DFT results

Q: What does r2SCAN give for Ti2Hf (P-62m, hexagonal)?
A: The lightness (L*) is 82, the CIELAB a* (+ red, − green) is 0.00, the b* is 1 and the CIE 1976 a,b chroma is 1.

Task: estimate the r2SCAN+rVV10 result for CaSe2 (Pa-3, cubic).
Answer: EFG tensor eigenvalue V_zz for Ca 0.41 ×10²¹ V/m², electric field gradient asymmetry η at the calcium nucleus 0.00, magnitude of C_Q(Ca) 0.405 MHz, highest nuclear quadrupole resonance frequency of calcium 0.087 MHz, EFG tensor eigenvalue V_zz for Se 59.5 ×10²¹ V/m² and electric field gradient asymmetry η at the selenium nucleus 0.00

Task: estimate the r2SCAN result for WTi2CaO8 (C2/m, monoclinic).
Answer: d_NN(Ti–O) 1.79 angstrom, d_NN(W–O) 1.91 angstrom and d_NN(Ca–O) 2.29 angstrom

Task: estimate the r2SCAN result for Zn9Rh2Sr (I4_1/amd, tetragonal).
Answer: EFG tensor eigenvalue V_zz for Sr 0.47 ×10²¹ V/m², electric field gradient asymmetry η at the strontium nucleus 0.00, magnitude of C_Q(Sr) 3.47 MHz, highest nuclear quadrupole resonance frequency of strontium 0.578 MHz, EFG tensor eigenvalue V_zz for Rh 4.96 ×10²¹ V/m² and electric field gradient asymmetry η at the rhodium nucleus 0.79

Q: What does r2SCAN give for SnAu2Sb (Pmmm, orthorhombic)?
A: The Au 5d partial density of states at the Fermi level per eV per Au atom is 0.11, the Sn 5s partial density of states at the Fermi level per eV per Sn atom is 0.060, the Sn 5p partial density of states at the Fermi level per eV per Sn atom is 0.62, the Sb 5s partial density of states at the Fermi level per eV per Sb atom is 0.043 and the Sb 5p partial density of states at the Fermi level per eV per Sb atom is 0.59.

Q: What does r2SCAN shifted to the HSE06 gap give for In2ScYO6 (R3, rhombohedral)?
A: The n_o(589 nm) is 2.04 and the refractive index n_c at 589 nm is 1.99.

Task: estimate the r2SCAN+U result for CaNiPdO4 (Imma).
Answer: electron effective mass along b 1.0 m_0, electron effective mass along the a axis 1.8 m_0 and effective electron mass in the c direction 4.7 m_0

Task: estimate the r2SCAN+rVV10 result for AgCmTe2 (P-42_1m, tetragonal).
Answer: m*_DOS (electrons) 0.70 m_0, 300 K effective density of conduction-band states N_C 1.5e+19 cm^-3, ΔE to next CB (same spin) 0.03 eV, hole effective mass 0.50 m_0, m_dh* 0.52 m_0 and effective density of states in the valence band at 300 K 9.4e+18 cm^-3